{"compound": "CuP10", "space_group": "P-1", "system": "holes", "method": "HSE06+SOC", "Seebeck coefficient at 600 K (doping 1e+18 per cm³) [μV/K]": 662, "Seebeck coefficient at 600 K (doping 1e+19 per cm³) [μV/K]": 463, "Seebeck coefficient at 600 K (doping 1e+20 per cm³) [μV/K]": 264, "Seebeck coefficient at 600 K (doping 1e+21 per cm³) [μV/K]": 59}
{"compound": "InGeTe₃", "space_group": "R3̄, no. 148", "system": "n-type carriers", "method": "r2SCAN+SOC", "remark": "The undoped crystal's own electrons and holes change the coefficient by 10 μV/K or more up to 10¹⁹ per cm³ at 900 K, and the second set's often at heavier doping and lower temperature too. Those values hang on the gap, and on giving electrons and holes the same relaxation time. r2SCAN usually makes a gap too narrow. HSE06 gives these bands a gap of 0.95 eV", "Seebeck coefficient at 900 K (doping 1e+18 per cm³) [μV/K]": -281, "Seebeck coefficient at 900 K (doping 1e+19 per cm³) [μV/K]": -441, "Seebeck coefficient at 900 K (doping 1e+20 per cm³) [μV/K]": -267, "Seebeck coefficient at 900 K (doping 1e+21 per cm³) [μV/K]": -96}
{"compound": "Pt₂SeS", "space_group": "P4̄m2, no. 115", "system": "at 600 K", "method": "r²SCAN", "cubic forces at classical thermal displacements percent of harmonic": 19, "four phonon percent of heat carrying phonons scattering": 16, "tunnelling percent of conductivity": 0.00}
{"compound": "ZnPdTeO6", "space_group": "P-31c", "system": "at 300 K", "method": "r²SCAN", "median free path (heat carriers) [nm]": 39, "median speed (heat carriers) [km/s]": 3.2, "median lifetime (heat carriers) [ps]": 12}
{"compound": "Sr₃B₆O₁₁F₂", "space_group": "P2₁, no. 4", "method": "r²SCAN", "highest polar longitudinal frequency [cm-1]": 1446}
{"compound": "Ba₃Al₂Ge₂", "space_group": "Immm, no. 71", "method": "r²SCAN", "resistivity rise at 300 K [% per K]": 0.35, "resistivity at 77 K [μΩ cm]": 18, "resistivity of 8nm wire along best of three axes at 300 K [μΩ cm]": 62, "current weighted mean free path at 300 K [nm]": 4.8, "Drude lifetime at 300 K [fs]": 11, "electronic thermal conductivity by Wiedemann Franz at 300 K [W/(m K)]": 7.3}
{"compound": "iodine dioxide fluoride (IO₂F)", "space_group": "P2₁2₁2₁, no. 19", "method": "r2SCAN+rVV10 and r2SCAN", "strongest Raman line [cm-1]": 773, "strongest Raman line percent of area": 29, "strongest Raman line efficiency [×10⁻⁹ per cm per sr]": 1500, "total Raman efficiency [×10⁻⁹ per cm per sr]": 5200, "mean electronic permittivity": 4.11}
{"compound": "Cu₃NbTe₂Se₂", "space_group": "Cmm2, no. 35", "system": "at 600 K", "method": "r2SCAN+rVV10", "frequency below which heat is carried in 100 nm grains (50%) [cm-1]": 42, "frequency below which heat is carried in 100 nm grains (90%) [cm-1]": 75}
{"compound": "YAgS2", "space_group": "P3m1", "method": "r²SCAN", "remark": "signs depend on the cell's orientation", "second-harmonic coefficient (d22) [pm/V]": -8.35, "second-harmonic coefficient (d33) [pm/V]": 5.44, "second-harmonic coefficient (d31) [pm/V]": 1.47}
{"compound": "Ca3B2N4", "space_group": "Pnnm", "method": "r²SCAN", "rms displacement along one axis at 0 K (Ca) [Å]": 0.051, "rms displacement along one axis at 0 K (B) [Å]": 0.059, "rms displacement along one axis at 0 K (N) [Å]": 0.065}
{"compound": "LaMgB₃O₇", "space_group": "Cmme, no. 67", "method": "r²SCAN", "highest polar longitudinal frequency [cm-1]": 1357}
{"compound": "cobalt sesquioxide (Co₂O₃)", "space_group": "Pbca, no. 61", "method": "r2SCAN+U", "mean on site force constant (Co) [N/m]": 495, "mean on site force constant (O) [N/m]": 333}